H4Pb2CuO4BrCl in P4mm by DFT-PBEsol => largest spin moment on one atom 0.609 μB, energy of mixing from H4Pb2CuO4Cl2 and H4Pb2CuO4Br2 in the P4mm structure 5.005 meV/atom
ordered Si0.25Ge0.75 in Cm by GFN1-xTB (tight binding) => energy of mixing from Si and Ge in the C2/m structure -41.74 meV/atom
In3Ga3Sb5As in Cm by optB88-vdW (remark: doubtful: it includes the strain energy of another functional's geometry) => formation energy -0.12 eV per atom
AgAlO2 in Pna21, (010) surface, 10.3 Å film by HSE06@PBE => calculated smallest direct gap 2.493 eV
HfTiO4 in I-4m2, Nb substituting for Hf, 1 in 5 by DFT-PBEsol => lattice constant a 3.882 Å, lattice constant c 9.951 Å, mean distance from the doped site to its 6 nearest neighbours 1.977 Å, change in volume per atom -0.533 %
wurtzite Si0.5Ge0.5, (10-10)-oriented surface, 10.1 Å thick hydrogen-passivated film by DFT-PBEsol => calculated band gap 0.74 eV; vs measured: Si0.5Ge0.5 (alloy, amorphous): optical gap 1.43 eV (film, hydrogenated a-Si,Ge:H, about 50 at.% Ge, magnetron sputtered, Tauc plot)
ordered Mg0.5Zn0.5GeO3 in R3 by HSE06@PBE => calculated band gap 4.89 eV
BiSbSeTe2 in R3m, isolated sheet, 3-layer by hybrid DFT (HSE06) => calculated smallest direct gap 0.520 eV